First-principles data

We ran r2SCAN+rVV10//rev-vdW-DF2 on the reaction AlClI3* → AlI3* + Cl* on Al/Cu-terminated η2-CuAl(001) (axes b < c < a) (remark: the same calculation in rev-vdW-DF2 missed its lab check) and found that its energy barrier for the surface reaction from the adsorbed initial state is 0.03 eV.
When the reaction Rh(acac)(cod)* → Rh(cod)* + acac* on Rh(211) precovered with 4.5 Si per nm² (1.78 nm² cell, acac: acetylacetonate, cod: 1,5-cyclooctadiene) is calculated with optB88-vdW//rev-vdW-DF2 (remark: the same calculation in rev-vdW-DF2 missed its lab check on clean surfaces' barriers; only an estimate, as no saddle converged), the energy barrier for the surface reaction from the adsorbed initial state is 0.37 eV and the Ea,app (from the gas-phase reactant) is -2.83 eV.
We ran r2SCAN+rVV10//rev-vdW-DF2 on *Mo(PF3)3 → *Mo(PF3)2 + *PF3 on β-Mo2N(001) (Mo/N-terminated) (remark: the same calculation in rev-vdW-DF2 missed its lab check; an earlier saddle may be higher; further bonds break past the saddle) and found that its energy barrier for the surface reaction from the adsorbed initial state is 0.33 eV.
We ran RPBE//rev-vdW-DF2 on the reaction MoO2Cl2* → MoO2Cl* + Cl* on Mo(321) precovered with 16.2 B per nm² (1.11 nm² cell) (remark: it may split as it lands; the barrier may be far too high, as the path may not begin at the reactant's lowest pose; the search may have missed a lower arrangement of the layer) and found that its energy barrier for the surface reaction from the adsorbed initial state is 0.73 eV.
When the splitting of surface-bound Ta(NH2)Br5 into surface-bound TaBr5 and NH2 on the nitrogen-terminated (10-11) face of the epsilon phase of TaN is calculated with rev-vdW-DF2 (remark: this method missed its lab check; the path may rise further; only an estimate, as no saddle converged; a reactant or product has no intact minimum; further bonds break past the saddle), the energy barrier for the surface reaction from the adsorbed initial state is 0.43 eV.
We ran rev-vdW-DF2 on the surface step AlH2(N(CH3)3)* → AlH(N(CH3)3)* + H* on the Pt(111) surface (remark: this method missed its lab check; a pose with a barely broken bond is lower; the path may rise further; only an estimate, as no saddle converged) and found that its energy barrier for the surface reaction from the adsorbed initial state is 0.17 eV.
When the surface reaction CH2CCH_ads → CHCCH_ads + H_ads on tetragonal MoSi2(110) terminated by both Mo and Si atoms is calculated with r2SCAN+rVV10//rev-vdW-DF2 (remark: the same calculation in rev-vdW-DF2 missed its lab check), the energy barrier for the surface reaction from the adsorbed initial state is 0.88 eV.
We ran RPBE//rev-vdW-DF2 on the reaction Al(CH3CH(CH2)CH3)2Cl* → Al(CH3CH(CH2)CH3)Cl* + CH3CH(CH2)CH3* on Al/Cu-terminated θ-CuAl2(101) and found that its energy barrier for the surface reaction from the adsorbed initial state is 0.55 eV and its Ea,app (from the gas-phase reactant) is 0.33 eV.
We ran optB88-vdW//rev-vdW-DF2 on the elementary step Hf(N(CH3)2)(NH2)* ⟶ Hf(NH2)* + N(CH3)2* on Hf/N-terminated HfN(100) (remark: the same calculation in rev-vdW-DF2 missed its lab check) and found that its energy barrier for the surface reaction from the adsorbed initial state is 1.72 eV.
When the dissociation of adsorbed CH2CHC into adsorbed CHCHC and H on Ir(100) is calculated with RPBE//rev-vdW-DF2, the energy barrier for the surface reaction from the adsorbed initial state is 0.62 eV.
We ran RPBE//rev-vdW-DF2 on Cl transfer to the surface (SiHCl3* → SiHCl2* + Cl*) on the Si-terminated (112) slab of tetragonal WSi2 with a preadsorbed Br layer of 6.4 atoms nm⁻² (supercell area of 1.24 nm²) (remark: the surface itself rearranges; the layer has a lower arrangement that the search missed; the barrier may be too high, as the path starts above the reactants' lowest state; the layer rearranges into a higher form than its reference, and a lower one may exist; the reactant is unbound in this method, so this means little) and found that its energy barrier for the surface reaction from the adsorbed initial state is 3.30 eV.
We ran optB88-vdW//rev-vdW-DF2 on the reaction H2* → 2 H* on Ru(0001) precovered with 9.8 NH per nm² (1.02 nm² cell) (remark: the same calculation in rev-vdW-DF2 missed its lab check on clean surfaces' barriers; the layer rearranges into a higher form than its reference, and a lower one may exist; getting through the layer probably has a higher barrier) and found that its energy barrier for the surface reaction from the adsorbed initial state is 0.26 eV, its reverse barrier height, Eb,rev, from products at infinite separation on the surface is 0.36 eV and its Ea,app (from the gas-phase reactant) is 0.14 eV.
When the reaction Ti(CH3)Cl* → TiCl* + CH3* on Si/Ti-terminated C54-TiSi2(131) (axes a < b < c) is calculated with r2SCAN+rVV10//rev-vdW-DF2 (remark: the same calculation in rev-vdW-DF2 missed its lab check; the surface itself rearranges), the energy barrier for the surface reaction from the adsorbed initial state is 1.15 eV.
We ran r2SCAN+rVV10//rev-vdW-DF2 on the reaction C2H6* → 2 CH3* on Al-terminated D023-ZrAl3(110) (remark: the same calculation in rev-vdW-DF2 missed its lab check) and found that its energy barrier for the surface reaction from the adsorbed initial state is 2.70 eV and its Ea,app (from the gas-phase reactant) is 2.50 eV.
We ran r2SCAN+rVV10//rev-vdW-DF2 on Al(CH2CHCH2)(CH3)(ads) → Al(CH2CHCH2)(ads) + CH3(ads) on Ni2Al3(10-11) with Al termination (remark: the same calculation in rev-vdW-DF2 missed its lab check; the barrier may be too low, as DFT didn't follow the whole path) and found that its energy barrier for the surface reaction from the adsorbed initial state is 0.85 eV.
When the elementary step Ru(CH2C(CH)CH2)* ⟶ Ru* + CH2C(CH)CH2* on Al/Ru-terminated RuAl(110) is calculated with optB88-vdW//rev-vdW-DF2 (remark: the same calculation in rev-vdW-DF2 missed its lab check; the barrier may be far too high, as the path may not begin at the reactant's lowest pose), the energy barrier for the surface reaction from the adsorbed initial state is 1.02 eV.
When the reaction Si2H6* → 2 SiH3* on Ru/Si-terminated CsCl-type RuSi(110) precovered with 14.4 Si per nm² (supercell area of 0.97 nm²) is calculated with optB88-vdW//rev-vdW-DF2 (remark: the same calculation in rev-vdW-DF2 missed its lab check on clean surfaces' barriers; the surface itself rearranges), the energy barrier for the surface reaction from the adsorbed initial state is 1.25 eV, the reverse barrier height, Eb,rev, from products at infinite separation on the surface is 1.96 eV and the Ea,app (from the gas-phase reactant) is 0.79 eV.
When the reaction NiCp(NO)* → Ni(cyclo[CCHCHCHCH])(NO)* + H* on Si-terminated NiSi2(111) precovered with 5.2 CH3 per nm² (1.15 nm² cell) is calculated with optB88-vdW//rev-vdW-DF2 (remark: the same calculation in rev-vdW-DF2 missed its lab check on clean surfaces' barriers), the energy barrier for the surface reaction from the adsorbed initial state is 1.59 eV and the Ea,app (from the gas-phase reactant) is 0.37 eV.
We ran RPBE//rev-vdW-DF2 on CO* → C* + O* on Si-terminated NbSi2(10-12) with 13.7 Si/nm² preadsorbed (supercell area of 1.53 nm²) (remark: the surface itself rearranges; the layer has a lower arrangement that the search missed) and found that its energy barrier for the surface reaction from the adsorbed initial state is 0.81 eV.
We ran rev-vdW-DF2 on the reaction SiF3CH3* → CH3* + SiF3* on Si/Ti-terminated Ti5Si3(0001) (remark: this method missed its lab check; the program warned about an electronic state) and found that its energy barrier for the surface reaction from the adsorbed initial state is 0.96 eV and its Ea,app (from the gas-phase reactant) is -0.43 eV.
When the reaction Sc(MeCp)3* → Sc(MeCp)2* + (MeCp)* on Al/Sc-terminated Al3Sc(111) precovered with 15.3 Al per nm² (2.03 nm² cell) is calculated with r2SCAN+rVV10//rev-vdW-DF2 (remark: the same calculation in rev-vdW-DF2 missed its lab check on clean surfaces' barriers; the surface itself rearranges; the barrier may be too high, as the path starts above the reactants' lowest state; only an estimate, as no saddle converged), the energy barrier for the surface reaction from the adsorbed initial state is 1.06 eV.
When the reaction Si2Cl6* → 2 SiCl3* on Ni/Si-terminated NiSi(111) precovered with 1.9 acac per nm² (1.54 nm² cell, acac: acetylacetonate) is calculated with optB88-vdW//rev-vdW-DF2 (remark: the same calculation in rev-vdW-DF2 missed its lab check on clean surfaces' barriers; DFT didn't follow the whole path; further bonds break past the saddle), the energy barrier for the surface reaction from the adsorbed initial state is 1.12 eV and the Ea,app (from the gas-phase reactant) is 0.25 eV.
When the reaction SiH3CH3* → CH3* + SiH3* on Ni-terminated δ-Ni2Si(100) (axes b < a < c) precovered with 5.7 CO per nm² (supercell area of 1.05 nm²) is calculated with RPBE//rev-vdW-DF2 (remark: the layer rearranges into a higher form than its reference, and a lower one may exist; only an estimate, as no saddle converged), the energy barrier for the surface reaction from the adsorbed initial state is 2.01 eV, the reverse barrier height, Eb,rev, from products at infinite separation on the surface is 1.39 eV and the Ea,app (from the gas-phase reactant) is 1.55 eV.
We ran RPBE//rev-vdW-DF2 on the reaction MoH(Cp)* → MoH* + (Cp)* on Si-terminated Mo5Si3(110) (remark: the saddle has no imaginary mode on a rigid slab) and found that its energy barrier for the surface reaction from the adsorbed initial state is 2.86 eV.